DFT results

crystal; case; method; remark; solute binding energy relative to a substitutional site in bulk NiAl, negative if bound [eV]
Zr_Ni at the Σ5 (310)[001] STGB of CsCl-type NiAl; on a Ni site at a distance of 1.4 Å from the grain boundary plane, 1 solute atom per 0.78 nm² of boundary; r2SCAN; not checked against measurements; -1.42